We ran r2SCAN+rVV10 on the reaction Ru(C5H5)(CO)2* + H2 → RuH(C5H5)(CO)2* + H* (with that H on an atom that held the fragment) on β-Si3N4(0001) with 6.0 OH and 6.0 NH per nm², carrying the product of O-H* + RuCpEt(CO)2 → O-Ru(C5H5)(CO)2* + C2H6 (supercell area of 1.50 nm²) (remark: the slab has a lower form) and found that its dTS(H–O) of the bond formed in the reaction is 1.95 Å, its dTS(Ru–H) of the bond formed in the reaction is 2.26 Å, its transition-state distance of the cleaved H-H bond is 0.77 Å, its lower limit on the imaginary-mode wavenumber at the TS is 356 1/cm and its zero-point correction to the TS energy referenced to the separated reactants is 0.09 eV. We ran r2SCAN+rVV10 on the reaction MoO2(acac)* + H2 → MoHO2* + Hacac on hydroxylated monoclinic ZrO2(-111), with 4.5 bridging OH per nm², carrying the product of O-H* + MoO2(acac)2 → O-MoO2(acac)* + Hacac (supercell area of 1.33 nm²) and found that its dTS(H–O) of the bond formed in the reaction is 1.29 Å, its dTS(Mo–H) of the bond formed in the reaction is 1.90 Å, its transition-state distance of the cleaved H-H bond is 0.95 Å, its shorter of the two scissile molybdenum–oxygen bond distances at the transition state is 2.11 Å, its molybdenum–oxygen distance in the transition state for the longer of the two such bonds broken in the reaction is 2.85 Å and its lower limit on the imaginary-mode wavenumber at the TS is 815 1/cm. When the reaction C2H3O2* + N2H4 → AcOH + NHNH2* at a full inhibitor layer of acetic acid (bound by AcOH + OH* → C2H3O2* + H2O; 0.7 per nm²) on methylated amorphous SiO2 as a model for SiOCH, with 2.8 Si–CH3 nm⁻² and 1.4 OH nm⁻² (supercell area of 1.45 nm²) is calculated with r2SCAN+rVV10 (remark: one patch of a glass that a learned potential made; the slab may have a lower form), the dTS(H–O) of the bond formed in the reaction is 1.19 Å, the dTS(N–Si) of the bond formed in the reaction is 1.82 Å, the dTS(N–H) of the bond cleaved in the reaction is 1.30 Å, the dTS(O–Si) of the bond cleaved in the reaction is 3.33 Å, the lower limit on the imaginary-mode wavenumber at the TS is 542 1/cm and the zero-point correction to the TS energy referenced to the separated reactants is -0.03 eV. We ran r2SCAN+rVV10 on the reaction MoO2Br* + H2 → MoHOBr(OH)* on amorphous Al2O3 with 7.2 OH per square nanometre, following O-H* + MoO2Br2 → O-MoO2Br* + HBr (supercell area of 1.11 nm²) (remark: one patch of a glass that a learned potential made; the slab has a lower form) and found that its dTS(H–O) of the bond formed in the reaction is 1.25 Å, its dTS(Mo–H) of the bond formed in the reaction is 1.90 Å, its transition-state distance of the cleaved H-H bond is 1.04 Å and its lower limit on the imaginary-mode wavenumber at the TS is 1516 1/cm. When the reaction C11H19O2* + H2 → Hthd + H* at a full inhibitor layer of 2,2,6,6-tetramethyl-3,5-heptanedione (enol) (bound by Hthd → C11H19O2* + ½ H2; 1.3 per nm²) on clean Mo(110) surface (supercell area of 1.54 nm²) is calculated with r2SCAN+rVV10, the dTS(H–O) of the bond formed in the reaction is 1.23 Å, the transition-state distance of the cleaved H-H bond is 2.99 Å, the smallest of the 4 scissile carbon–molybdenum bond distances at the transition state is 2.18 Å, the longest carbon–molybdenum distance in the transition state among the 4 such bonds broken in the reaction is 2.50 Å, the smallest of the 5 scissile oxygen–molybdenum bond distances at the transition state is 2.10 Å and the longest oxygen–molybdenum distance in the transition state among the 5 such bonds broken in the reaction is 2.83 Å. We ran r2SCAN+rVV10 on the reaction C5H13O3Si* + H* → C5H14O3Si at a full inhibitor layer of trimethoxy(propyl)silane (bound by Si(nPr)(OMe)3 + H* → SiC5H13O2* + CH4O; 2.0 per nm²) on W native oxide, modeled as a-WO3 with 4.1 OH/nm² (supercell area of 1.46 nm²) (remark: one patch of a glass that a learned potential made; the reference surface relaxed to a lower form) and found that its dTS(H–O) of the bond formed in the reaction is 1.26 Å, its dTS(O–H) of the bond cleaved in the reaction is 1.26 Å, its dTS(O–W) of the bond cleaved in the reaction is 2.17 Å, its lower limit on the imaginary-mode wavenumber at the TS is 1229 1/cm and its zero-point energy (ZPE) correction to the activation barrier is -0.12 eV. When the reaction Mo(C6H6)* + H2 → MoH(C6H6)* + H* (with that H on an atom that held the fragment) on Mo(C6H6)* on a-TiO2 (4.1 OH/nm², formed via Mo(C6H6)2 → Mo(C6H6)* + C6H6) (supercell area of 1.46 nm²) is calculated with r2SCAN+rVV10 (remark: one patch of a glass that a learned potential made; the precursor's own reaction is doubtful; the reference surface relaxed to a lower form), the dTS(H–O) of the bond formed in the reaction is 1.05 Å, the dTS(Mo–H) of the bond formed in the reaction is 1.80 Å, the transition-state distance of the cleaved H-H bond is 1.37 Å and the lower limit on the imaginary-mode wavenumber at the TS is 682 1/cm. When the reaction C4H10O3P* + H2O → BuPO3H2 + OH* at a full inhibitor layer of butylphosphonic acid (bound by BuPO3H2 → PC4H10O3* + ½ H2; 5.4 per nm²) on clean Co(0001) surface (supercell area of 1.47 nm²) is calculated with r2SCAN+rVV10 (remark: a structure isn't fully relaxed), the dTS(H–O) of the bond formed in the reaction is 1.16 Å, the dTS(O–H) of the bond cleaved in the reaction is 1.22 Å, the shorter of the two scissile oxygen–cobalt bond distances at the transition state is 2.08 Å, the oxygen–cobalt distance in the transition state for the longer of the two such bonds broken in the reaction is 2.83 Å, the lower limit on the imaginary-mode wavenumber at the TS is 415 1/cm and the zero-point correction to the TS energy referenced to the separated reactants is 0.03 eV. When the reaction OctPO3H2 → C8H18O3P* + H* (by O-H scission; OctPO3H2 = octylphosphonic acid) on amorphous HfO2 with 6.7 OH/nm² (supercell area of 2.39 nm²) is calculated with r2SCAN+rVV10 (remark: one patch of a glass that a learned potential made), the dTS(H–O) of the bond formed in the reaction is 1.21 Å, the dTS(O–Hf) of the bond formed in the reaction is 2.12 Å, the dTS(O–H) of the bond cleaved in the reaction is 1.20 Å and the lower limit on the imaginary-mode wavenumber at the TS is 301 1/cm. When the reaction O-H* + MoOCl4 → O-MoCl4(OH)* on hydroxylated rutile SnO2(110), with 4.7 terminal OH and 4.7 bridging OH per nm² (1.29 nm² cell) is calculated with r2SCAN+rVV10 (remark: other bonds change too; sensitive to the slab's thickness; the saddle may be that of another motion), the dTS(H–O) of the bond formed in the reaction is 0.97 Å, the dTS(Mo–O) of the bond formed in the reaction is 1.77 Å, the dTS(O–H) of the bond cleaved in the reaction is 2.82 Å and the lower limit on the imaginary-mode wavenumber at the TS is 229 1/cm. We ran r2SCAN+rVV10 on the reaction Ru(acac)3 → C15H20O6Ru* + H* (by C-H scission; Ru(acac)3 = tris(acetylacetonato)ruthenium) on amorphous RuO2 film on Ru(0001) bearing 3.8 OH/nm² (model of the native oxide on Ru) (supercell area of 1.57 nm²) (remark: one patch of a glass that a learned potential made) and found that its dTS(H–O) of the bond formed in the reaction is 1.16 Å, its dTS(C–H) of the bond cleaved in the reaction is 1.46 Å and its lower limit on the imaginary-mode wavenumber at the TS is 1165 1/cm.